Calculated properties

[LAK on r2SCAN geometries] amorphous InGaZnO4 (cooled at 270 K/ps), O atom (bonded to 3 In; 4.00 Å from the defect) at an O vacancy (charge +2; the missing O was bonded to 1 In, 1 Ga and 2 Zn; nearest metals Ga at 2.2 Å, In at 2.4 Å, Zn at 2.7 Å, Zn at 2.9 Å and Ga at 3.3 Å) (remark: such values missed their lab check; a learned potential made the glass): oxygen-17 quadrupolar coupling C_Q = 3.52 MHz